Relaxed structures from a DFT study of a C vacancy near the interface of SiO2 on 4H-SiC(1-100)

They can include metastable forms and reference structures, such as a clean host or a free molecule. Learned potentials proposed many of the starting structures, and made any amorphous part.

A periodic cell (C79H4O69Si112, charge -1, net moment 1 μB), relaxed in HSE06:
264
Lattice="12.3112 0 0 0 10.0772 0 -0.1149 0.7693 25.09" pbc="T T T"
O 8.861 2.05 0.129
Si 7.624 5.162 0.221
Si 4.516 5.284 0.181
C 7.751 7.073 0.224
C 4.585 7.194 0.16
H 3.024 10.028 0.196
Si 1.465 5.299 0.333
C 1.473 7.189 0.26
Si 10.734 5.149 0.377
C 10.735 7.043 0.394
Si 3.011 2.784 1.129
C 6.053 4.59 1.053
Si 3.046 7.761 1.145
Si 6.153 7.766 1.073
Si 6.069 2.68 1.181
Si 12.294 2.655 1.191
C 12.293 4.541 1.194
C 9.154 4.587 1.163
C 3.024 4.678 1.19
Si 9.202 7.751 1.242
Si 12.267 7.764 1.21
C 3.024 9.625 1.217
C 6.137 9.635 1.188
C 12.216 9.641 1.224
C 9.173 9.627 1.264
Si 9.137 2.772 1.587
Si 4.577 0.198 2.038
C 1.528 2.089 2.047
C 4.504 2.09 2.007
Si 1.486 0.197 2.059
Si 10.71 0.185 2.142
C 10.796 2.065 2.118
Si 7.619 0.195 2.167
Si 6.121 5.208 2.88
Si 9.18 5.227 2.942
C 3.056 7.132 2.93
C 6.148 7.107 2.866
Si 3.051 5.244 2.955
Si 12.284 5.196 2.966
C 9.219 7.109 2.986
C 12.289 7.097 2.964
Si 7.825 2.689 3.579
Si 1.534 2.7 3.826
Si 4.605 2.697 3.782
C 4.592 4.59 3.804
C 7.647 4.605 3.803
C 10.736 4.58 3.834
Si 1.518 7.742 3.833
Si 4.611 7.746 3.787
Si 7.667 7.712 3.835
C 1.505 9.63 3.836
C 4.598 9.631 3.817
Si 10.769 2.684 3.868
C 1.519 4.591 3.851
Si 10.753 7.729 3.859
C 7.669 9.569 3.903
C 10.747 9.609 3.888
C 6.199 2.072 4.578
Si -0.022 0.18 4.737
Si 3.059 0.179 4.702
Si 6.143 0.186 4.698
Si 9.205 0.169 4.749
C 9.237 2.05 4.737
C 0.006 2.075 4.735
C 3.071 2.074 4.701
Si 1.515 5.218 5.619
Si 4.601 5.214 5.574
Si 7.666 5.2 5.573
Si 10.745 5.212 5.602
C 1.519 7.112 5.617
C 4.606 7.112 5.577
C 7.676 7.09 5.612
C 10.756 7.102 5.628
Si 6.172 2.687 6.381
Si -0.017 2.696 6.492
Si 3.062 2.695 6.461
Si 9.221 2.687 6.477
C 3.064 4.587 6.494
C 6.13 4.573 6.454
C 9.214 4.577 6.483
C 12.28 4.586 6.506
Si -0.023 7.732 6.508
Si 3.069 7.732 6.48
Si 6.145 7.735 6.468
Si 9.212 7.727 6.496
C -0.019 9.619 6.51
C 3.054 9.621 6.483
C 6.137 9.625 6.481
C 9.224 9.611 6.52
C 4.623 2.068 7.289
C 7.677 2.066 7.339
Si 4.602 10.252 7.342
C 1.518 2.07 7.361
C 10.766 2.077 7.402
Si 1.518 10.253 7.374
Si 7.68 10.252 7.362
Si 10.759 10.255 7.396
Si 6.133 5.209 8.215
C 6.151 7.104 8.242
Si 3.064 5.213 8.273
Si 9.217 5.213 8.253
Si 12.27 5.216 8.28
C -0.029 7.108 8.295
C 3.069 7.107 8.271
C 9.22 7.105 8.275
Si 4.615 2.693 9.046
Si 1.502 2.687 9.119
Si 7.672 2.696 9.098
C 1.499 4.578 9.147
C 7.663 4.583 9.088
Si 1.522 7.733 9.149
Si 4.631 7.722 9.133
Si 7.682 7.736 9.143
C 4.605 9.607 9.115
C 7.689 9.622 9.14
Si 10.763 2.702 9.177
C 4.619 4.582 9.156
C 10.736 4.594 9.211
Si 10.738 7.737 9.182
C 1.511 9.619 9.157
C 10.767 9.626 9.179
C 3.074 2.037 9.893
C 6.121 2.059 9.942
C 9.203 2.07 10.009
Si 3.072 10.217 9.997
Si 6.138 10.254 9.978
Si 9.224 10.264 10.035
C -0.001 2.087 10.103
Si -0.014 10.26 10.079
Si 7.656 5.224 10.828
Si 1.489 5.226 10.907
C 1.526 7.116 10.93
C 4.674 7.104 10.923
C 7.687 7.124 10.932
Si 4.657 5.21 10.961
Si 10.722 5.247 11.01
C 10.717 7.141 10.994
Si 3.05 2.69 11.587
Si 6.078 2.667 11.688
C 3.043 4.577 11.729
C 6.146 9.671 11.748
Si 9.216 2.678 11.775
C 6.214 4.539 11.839
C 9.124 4.557 11.774
Si 3.119 7.686 11.763
Si -0.024 7.751 11.803
Si 6.183 7.797 11.82
C 3.084 9.559 11.785
C 9.228 9.688 11.83
Si -0.003 2.742 11.909
C -0.04 4.639 11.921
Si 9.179 7.811 11.866
C -0.011 9.616 11.881
C 1.626 2.043 12.634
C 4.526 2.085 12.573
C 7.61 2.116 12.619
Si 4.601 10.273 12.634
C 10.743 2.08 12.699
Si 1.579 10.215 12.674
Si 7.655 10.328 12.652
Si 10.768 10.286 12.779
O 8.698 4.935 13.127
O 3.287 6.914 13.218
O 12.245 7.092 13.306
Si 2.993 5.324 13.428
Si 7.156 4.438 13.496
O 6.389 7.506 13.453
O 8.973 7.566 13.501
Si 0.088 5.497 13.603
H 10.672 2.471 13.723
O 2.132 2.516 13.916
O 7.32 2.828 13.858
H 4.64 9.828 14.042
Si 3.77 2.772 14.1
O 1.57 5.237 14.177
O 1.734 9.719 14.211
O 7.614 9.731 14.172
O 4.003 4.396 14.308
Si 7.66 8.105 14.322
O 10.822 9.835 14.36
O 6.63 5.111 14.834
O 11.399 5.088 14.805
O 4.196 2.087 15.474
O 2.79 7.747 15.74
Si 1.764 9.008 15.654
O 7.657 7.843 15.919
Si 11.187 9.427 15.886
O 0.238 8.541 15.957
Si 11.344 4.689 16.369
Si 6.106 5.165 16.356
O 5.073 6.413 16.448
O 11.024 3.106 16.459
O 9.957 8.698 16.608
O 2.292 10.104 16.738
O 11.518 0.633 16.79
Si 3.986 7.53 16.826
Si 4.201 2.842 16.904
O 5.486 3.793 16.946
O 2.956 3.852 17.103
O 0.456 4.932 17.14
O 10.134 5.456 17.095
O 4.628 9.026 17.08
O 7.431 5.277 17.223
Si 8.504 8.369 17.236
Si 11.696 2.043 17.475
O 0.933 2.432 17.723
Si 3.599 10.153 17.705
Si 1.535 3.93 17.846
O 4.193 1.571 17.913
Si 8.793 5.54 17.996
O 7.778 9.648 17.974
O 3.251 7.117 18.213
O 8.668 7.147 18.323
O 11.029 2.145 18.931
O 8.857 4.374 19.136
O 3.196 9.608 19.176
O 1.81 4.344 19.378
Si 7.999 10.217 19.517
Si 3.329 8.031 19.553
O 9.567 9.803 19.655
O 7.871 1.804 19.791
O 4.807 7.779 20.136
Si 8.536 3.276 20.319
O 11.683 8.199 20.376
Si 11.265 2.19 20.534
O 2.068 7.65 20.458
O 6.983 9.334 20.475
Si 10.653 9.405 20.781
Si 1.199 4.366 20.877
O 0.18 3.119 21.003
O 0.392 5.77 21.041
O 11.511 0.68 21.063
O 9.891 2.831 21.084
Si 0.605 7.377 21.082
Si 6.078 8.089 21.085
O 6.908 6.706 21.273
O 7.776 4.223 21.431
O 2.415 4.168 21.953
O 9.67 9.017 21.988
Si 7.791 5.68 22.188
O 9.225 6.473 22.355
O 5.42 8.375 22.519
O 0.623 7.906 22.59
Si 9.354 7.925 23.108
O 2.891 9.036 23.162
Si 2.722 4.522 23.509
Si 4.436 8.957 23.643
O 7.328 5.475 23.732
Si 1.363 8.819 23.682
O 0.653 10.301 23.701
O 4.073 5.427 23.758
O 4.952 10.507 23.764
O 7.622 0.926 23.927
O 1.44 5.437 23.918
O 7.973 8.242 23.935
O 10.397 1.052 24.005
H 10.679 5.508 24.053
O 10.624 8.162 24.086
Si 6.14 1.13 24.609
Si 11.923 1.073 24.617
O 2.83 3.272 24.57
Si 8.976 1.263 24.777
O -0.08 2.678 24.795
O 5.887 2.73 24.773

A periodic cell (C79H4O69Si112, charge -2), relaxed in HSE06:
264
Lattice="12.3112 0 0 0 10.0772 0 -0.1149 0.7693 25.09" pbc="T T T"
O 8.936 2.053 0.069
Si 7.622 5.18 0.228
Si 4.521 5.329 0.177
C 7.759 7.09 0.236
C 4.598 7.242 0.169
H 3.04 10.046 0.215
Si 1.472 5.312 0.336
C 1.49 7.205 0.261
Si 10.752 5.172 0.362
C 10.752 7.061 0.389
C 6.031 4.656 1.045
Si 3.024 2.796 1.13
C 9.178 4.604 1.128
Si 6.169 7.794 1.104
Si -0.003 2.66 1.188
C 12.301 4.549 1.186
C 3.029 4.696 1.182
Si 3.058 7.78 1.158
Si 12.279 7.775 1.211
C 3.04 9.64 1.235
C 12.234 9.648 1.229
Si 6.093 2.785 1.345
Si 9.215 7.757 1.252
C 9.191 9.626 1.283
C 6.176 9.662 1.252
Si 9.189 2.782 1.526
C 1.536 2.099 2.041
C 4.482 2.104 2.02
Si 1.498 0.208 2.066
Si 4.594 0.218 2.062
Si 10.725 0.19 2.147
C 10.825 2.068 2.104
Si 7.675 0.201 2.265
Si 6.122 5.214 2.882
Si 9.166 5.201 2.931
C 3.055 7.13 2.935
C 6.141 7.112 2.883
Si 3.051 5.242 2.954
Si 12.277 5.19 2.962
C 9.219 7.091 2.986
C 12.289 7.092 2.961
Si 7.668 2.568 3.278
Si 1.521 2.696 3.825
Si 4.589 2.683 3.797
C 1.514 4.587 3.847
C 4.585 4.583 3.805
C 7.637 4.57 3.764
C 10.729 4.566 3.824
Si 1.516 7.739 3.832
Si 4.61 7.744 3.794
C 1.503 9.627 3.84
C 4.59 9.622 3.832
Si 10.734 2.666 3.861
Si 7.667 7.681 3.852
Si 10.748 7.719 3.853
C 10.748 9.596 3.889
C 7.674 9.511 3.955
C 6.153 2.036 4.595
Si 3.054 0.175 4.707
Si 6.139 0.168 4.711
Si 12.282 0.174 4.735
C 9.207 2.022 4.691
C -0.008 2.067 4.727
C 3.046 2.068 4.709
Si 9.202 0.165 4.754
Si 7.662 5.15 5.535
Si 1.509 5.206 5.614
Si 4.598 5.199 5.569
Si 10.734 5.193 5.589
C 7.672 7.045 5.621
C 1.515 7.102 5.618
C 4.6 7.098 5.583
C 10.753 7.085 5.625
Si 6.161 2.659 6.362
Si 9.203 2.656 6.423
C 6.124 4.547 6.446
Si -0.03 2.681 6.482
Si 3.052 2.681 6.462
C 9.208 4.55 6.47
C 3.056 4.574 6.495
C 12.273 4.573 6.501
Si -0.03 7.719 6.502
Si 3.065 7.72 6.478
Si 6.145 7.709 6.467
Si 9.204 7.704 6.489
C -0.024 9.606 6.511
C 3.048 9.607 6.489
C 6.131 9.597 6.495
C 9.223 9.588 6.527
C 7.67 2.044 7.329
C 4.612 2.051 7.295
Si 4.598 10.235 7.342
C 1.505 2.056 7.362
C 10.752 2.06 7.392
Si 1.511 10.24 7.372
Si 7.676 10.232 7.356
Si 10.751 10.241 7.391
Si 6.13 5.186 8.2
Si 9.209 5.189 8.234
C 6.146 7.081 8.246
Si 3.058 5.198 8.267
Si 12.262 5.2 8.27
C -0.034 7.093 8.294
C 3.064 7.092 8.274
C 9.216 7.083 8.275
Si 4.608 2.677 9.04
Si 1.493 2.672 9.114
Si 7.668 2.676 9.08
C 1.492 4.564 9.145
C 7.659 4.563 9.081
Si 1.516 7.719 9.145
Si 4.628 7.705 9.13
Si 7.678 7.717 9.137
C 4.598 9.589 9.119
C 7.684 9.603 9.142
Si 10.753 2.685 9.161
C 4.614 4.566 9.154
C 10.729 4.577 9.204
Si 10.731 7.721 9.175
C 1.505 9.604 9.159
C 10.763 9.61 9.18
C 3.065 2.022 9.894
C 6.117 2.042 9.938
C 9.197 2.053 10.004
Si 3.066 10.203 9.993
Si 6.134 10.238 9.973
Si 9.219 10.248 10.029
C -0.01 2.073 10.101
Si -0.02 10.246 10.074
Si 7.652 5.208 10.816
Si 1.483 5.212 10.899
C 1.52 7.103 10.93
C 4.668 7.089 10.925
C 7.683 7.108 10.933
Si 4.653 5.195 10.953
Si 10.716 5.232 10.998
C 10.712 7.126 10.993
Si 3.043 2.676 11.582
Si 6.074 2.653 11.678
C 3.037 4.564 11.726
C 6.141 9.658 11.748
Si 9.21 2.664 11.763
C 6.21 4.525 11.834
C 9.12 4.542 11.766
Si -0.029 7.738 11.798
Si 3.113 7.673 11.76
Si 6.179 7.783 11.817
C 3.079 9.546 11.786
C 9.224 9.674 11.829
Si -0.01 2.729 11.902
C -0.046 4.626 11.916
Si 9.175 7.796 11.862
C -0.016 9.603 11.881
C 1.62 2.032 12.633
C 4.522 2.073 12.57
C 7.606 2.105 12.614
Si 4.596 10.26 12.63
Si 7.651 10.317 12.646
C 10.736 2.069 12.694
Si 1.574 10.204 12.668
Si 10.763 10.275 12.774
O 8.696 4.923 13.121
O 3.278 6.904 13.221
O 12.241 7.08 13.305
Si 2.986 5.313 13.421
Si 7.154 4.426 13.485
O 6.386 7.499 13.456
O 8.971 7.557 13.503
Si 0.083 5.484 13.593
H 10.663 2.462 13.716
O 2.128 2.502 13.917
O 7.319 2.818 13.855
H 4.634 9.821 14.041
Si 3.766 2.764 14.092
O 1.563 5.223 14.173
O 1.73 9.712 14.21
O 7.611 9.726 14.17
O 3.997 4.388 14.305
Si 7.658 8.101 14.318
O 10.824 9.836 14.362
O 6.632 5.102 14.826
O 11.396 5.079 14.801
O 4.193 2.09 15.474
Si 1.765 9.012 15.655
O 2.789 7.749 15.752
O 7.658 7.849 15.92
Si 11.188 9.435 15.888
O 0.239 8.549 15.969
Si 6.109 5.17 16.345
Si 11.341 4.694 16.366
O 5.08 6.422 16.437
O 11.014 3.114 16.472
O 9.959 8.705 16.611
O 2.296 10.114 16.731
O 11.514 0.642 16.794
Si 3.995 7.539 16.826
Si 4.198 2.853 16.899
O 5.483 3.804 16.943
O 2.953 3.861 17.105
O 0.453 4.939 17.138
O 10.134 5.474 17.086
O 4.634 9.039 17.071
O 7.432 5.285 17.215
Si 8.504 8.382 17.234
Si 11.693 2.052 17.483
O 0.931 2.441 17.723
Si 3.603 10.164 17.697
Si 1.532 3.94 17.849
O 4.196 1.583 17.91
Si 8.793 5.554 17.99
O 7.787 9.667 17.971
O 3.283 7.126 18.223
O 8.664 7.159 18.32
O 11.033 2.158 18.941
O 8.864 4.389 19.127
O 3.199 9.622 19.167
O 1.804 4.358 19.38
Si 8.008 10.241 19.515
Si 3.338 8.049 19.56
O 9.576 9.826 19.654
O 7.879 1.83 19.785
O 4.807 7.815 20.165
Si 8.535 3.303 20.322
O 2.065 7.667 20.442
O 11.686 8.222 20.392
Si 11.264 2.212 20.547
O 6.987 9.365 20.466
Si 10.651 9.425 20.795
Si 1.202 4.388 20.886
O 0.181 3.141 21.007
O 0.393 5.792 21.041
O 11.506 0.702 21.075
O 9.89 2.86 21.087
Si 0.612 7.4 21.093
Si 6.08 8.138 21.111
O 6.894 6.747 21.296
O 7.768 4.259 21.416
O 2.423 4.194 21.952
O 9.655 9.033 21.985
Si 7.785 5.711 22.198
O 9.223 6.495 22.346
O 5.438 8.486 22.533
O 0.661 7.93 22.594
Si 9.353 7.943 23.116
O 2.916 9.095 23.172
Si 2.731 4.552 23.515
O 4.07 5.475 23.747
O 7.321 5.498 23.731
Si 1.392 8.846 23.695
Si 4.458 9.041 23.682
O 0.67 10.318 23.7
O 4.967 10.592 23.841
O 1.438 5.453 23.915
O 7.975 8.253 23.939
O 7.629 0.922 23.956
O 10.414 1.016 24.005
H 10.721 5.544 24.033
O 10.631 8.181 24.078
Si 11.934 1.076 24.625
O 2.853 3.294 24.561
Si 6.182 1.181 24.7
Si 8.998 1.251 24.787
O -0.072 2.682 24.786
O 6.035 2.778 24.944

A periodic cell (C79H4O69Si112, charge -2), relaxed in HSE06:
264
Lattice="12.3112 0 0 0 10.0772 0 -0.1149 0.7693 25.09" pbc="T T T"
Si 7.597 5.172 0.226
Si 4.481 5.33 0.183
C 7.754 7.071 0.196
C 4.583 7.228 0.159
H 3.034 10.038 0.187
Si 1.423 5.273 0.339
C 1.475 7.171 0.255
Si 10.637 5.011 0.428
C 10.732 6.926 0.398
Si 6.17 2.764 1.021
C 5.998 4.66 1.027
Si 3.039 2.787 1.13
Si 3.046 7.778 1.139
Si 6.172 7.8 1.052
Si 12.225 2.608 1.217
C 9.025 4.48 1.212
C 12.258 4.498 1.206
C 2.999 4.685 1.188
Si 9.225 7.701 1.209
Si 12.253 7.724 1.199
C 9.246 9.537 1.185
C 3.05 9.644 1.212
C 12.229 9.604 1.211
C 6.184 9.675 1.16
Si 8.515 2.531 1.549
Si 1.494 0.194 2.043
Si 4.626 0.23 2.01
C 1.536 2.084 2.037
C 4.606 2.128 1.974
Si 7.763 0.196 2.07
Si 10.717 0.181 2.118
C 10.731 2.018 2.135
Si 6.113 5.237 2.866
Si 9.153 5.202 2.93
Si 3.041 5.256 2.948
C 3.06 7.146 2.927
C 6.158 7.138 2.855
Si 12.264 5.182 2.961
C 9.22 7.096 2.974
C 12.291 7.087 2.965
Si 1.529 2.702 3.812
Si 4.623 2.721 3.756
Si 10.748 2.675 3.823
Si 7.797 2.784 3.775
C 1.513 4.596 3.849
C 4.589 4.614 3.801
C 10.718 4.577 3.834
Si 1.517 7.75 3.822
Si 7.683 7.744 3.813
Si 10.749 7.727 3.846
Si 4.621 7.771 3.77
C 1.511 9.636 3.829
C 4.615 9.657 3.8
C 7.629 4.67 3.863
C 7.696 9.613 3.859
C 10.748 9.603 3.882
C 6.187 2.098 4.616
Si 3.069 0.196 4.68
Si 6.165 0.207 4.671
Si 9.218 0.194 4.735
Si 12.287 0.192 4.717
C 0 2.086 4.733
C 3.083 2.091 4.684
C 9.251 2.079 4.786
Si 1.512 5.23 5.609
Si 4.603 5.239 5.568
Si 10.74 5.221 5.592
Si 7.664 5.258 5.601
C 1.523 7.125 5.615
C 4.613 7.138 5.571
C 7.682 7.141 5.617
C 10.756 7.112 5.627
Si 3.068 2.714 6.446
Si 6.168 2.715 6.401
Si -0.014 2.711 6.48
Si 9.235 2.714 6.503
C 3.065 4.606 6.491
C 6.126 4.603 6.469
C 9.214 4.605 6.5
C 12.279 4.602 6.505
Si -0.022 7.748 6.497
Si 3.073 7.752 6.468
Si 6.149 7.768 6.462
Si 9.221 7.757 6.492
C -0.015 9.636 6.505
C 3.062 9.641 6.473
C 9.233 9.639 6.519
C 6.147 9.654 6.47
C 4.621 2.091 7.299
Si 4.608 10.275 7.329
C 1.524 2.088 7.356
C 7.68 2.091 7.353
C 10.779 2.099 7.42
Si 1.523 10.272 7.36
Si 7.688 10.276 7.356
Si 10.768 10.278 7.391
Si 6.132 5.234 8.22
C 6.155 7.129 8.243
Si 3.066 5.232 8.266
Si 9.222 5.239 8.258
Si 12.271 5.233 8.273
C -0.026 7.126 8.293
C 3.074 7.127 8.267
C 9.224 7.131 8.279
Si 4.615 2.715 9.048
Si 1.506 2.706 9.111
Si 7.676 2.719 9.104
C 1.502 4.597 9.146
C 7.665 4.607 9.096
Si 4.634 7.744 9.127
Si 1.526 7.752 9.142
Si 7.687 7.759 9.141
C 4.611 9.628 9.11
C 7.693 9.645 9.141
Si 10.772 2.723 9.183
C 4.619 4.604 9.162
C 10.74 4.615 9.218
Si 10.743 7.758 9.179
C 1.516 9.639 9.152
C 10.772 9.647 9.18
C 3.075 2.056 9.898
C 6.122 2.08 9.947
C 9.208 2.091 10.017
Si 3.076 10.237 9.989
Si 6.142 10.275 9.974
Si 9.23 10.286 10.032
C 0.007 2.107 10.11
Si -0.007 10.28 10.074
Si 7.66 5.245 10.831
Si 1.493 5.244 10.903
C 1.53 7.135 10.928
C 4.678 7.124 10.923
C 7.691 7.145 10.935
Si 4.659 5.23 10.961
Si 10.726 5.267 11.011
C 10.722 7.16 10.996
Si 3.051 2.708 11.588
Si 6.081 2.687 11.689
C 3.045 4.596 11.731
C 6.15 9.691 11.749
Si 9.22 2.698 11.778
C 6.217 4.559 11.845
C 9.129 4.577 11.78
Si 3.122 7.704 11.759
Si -0.018 7.769 11.801
Si 6.186 7.817 11.818
C 3.088 9.578 11.782
C 9.233 9.708 11.831
Si 0.003 2.76 11.91
C -0.035 4.657 11.924
Si 9.184 7.831 11.863
C -0.006 9.634 11.881
C 1.631 2.062 12.639
C 4.529 2.104 12.575
C 7.614 2.135 12.623
Si 4.604 10.291 12.631
C 10.749 2.099 12.704
Si 1.584 10.233 12.67
Si 7.66 10.346 12.652
Si 10.773 10.304 12.777
O 8.702 4.952 13.136
O 3.289 6.932 13.217
O -0.061 7.109 13.307
Si 2.995 5.343 13.427
Si 7.159 4.454 13.497
O 6.394 7.524 13.454
O 8.98 7.583 13.501
Si 0.093 5.514 13.603
H 10.681 2.489 13.727
O 2.136 2.531 13.923
O 7.323 2.845 13.864
H 4.642 9.847 14.039
Si 3.774 2.79 14.1
O 1.574 5.256 14.181
O 1.741 9.736 14.209
O 7.619 9.746 14.173
O 4.005 4.414 14.31
Si 7.666 8.121 14.32
O 10.828 9.848 14.359
O 6.633 5.124 14.837
O 11.407 5.104 14.809
O 4.204 2.102 15.473
Si 1.772 9.02 15.649
O 2.8 7.76 15.733
O 7.666 7.851 15.918
Si 11.193 9.432 15.883
O 0.247 8.549 15.951
O 11.036 3.105 16.449
Si 11.35 4.691 16.368
Si 6.111 5.176 16.358
O 5.082 6.426 16.448
O 9.967 8.695 16.605
O 2.296 10.113 16.738
O 11.522 0.634 16.792
Si 3.992 7.543 16.822
Si 4.204 2.852 16.905
O 5.487 3.806 16.95
O 2.957 3.859 17.1
O 0.459 4.934 17.145
O 10.136 5.447 17.098
O 4.634 9.039 17.075
O 7.435 5.282 17.225
Si 8.515 8.367 17.238
Si 11.701 2.046 17.475
O 0.939 2.433 17.719
Si 3.603 10.16 17.708
O 4.196 1.579 17.912
Si 1.539 3.932 17.851
Si 8.797 5.533 18.005
O 7.79 9.642 17.978
O 3.255 7.127 18.204
O 8.681 7.143 18.321
O 11.031 2.152 18.927
O 8.856 4.362 19.135
O 3.202 9.611 19.175
O 1.82 4.338 19.381
Si 8.009 10.203 19.528
Si 3.341 8.032 19.552
O 9.576 9.794 19.664
O 7.874 1.791 19.788
O 4.824 7.782 20.116
Si 8.532 3.263 20.325
O 11.712 8.199 20.342
Si 11.268 2.184 20.535
O 2.085 7.637 20.451
O 6.995 9.316 20.478
Si 10.676 9.389 20.78
Si 1.203 4.365 20.882
O 11.527 0.672 21.043
O 0.182 3.117 20.993
O 0.393 5.768 21.022
O 9.892 2.819 21.08
Si 0.617 7.374 21.074
Si 6.086 8.069 21.09
O 6.904 6.678 21.253
O 7.757 4.198 21.424
O 2.415 4.174 21.955
O 9.718 8.963 21.986
Si 7.778 5.657 22.191
O 9.221 6.431 22.322
O 5.418 8.341 22.515
O 0.627 7.905 22.574
Si 9.378 7.869 23.102
O 2.899 9.007 23.138
Si 2.71 4.534 23.52
Si 4.44 8.954 23.637
O 7.306 5.472 23.726
Si 1.375 8.802 23.681
O 0.694 10.291 23.692
O 4.97 10.492 23.727
O 4.036 5.474 23.754
O 7.638 0.902 23.89
O 10.444 0.956 23.926
O 1.403 5.416 23.918
O 7.997 8.224 23.904
H 10.574 5.371 24.101
O 10.651 8.028 24.081
Si 11.935 1.04 24.607
Si 6.156 1.152 24.56
O 5.814 2.739 24.644
O 2.842 3.282 24.567
Si 9.03 1.229 24.711
O -0.09 2.642 24.808
O 8.903 2.795 25.084
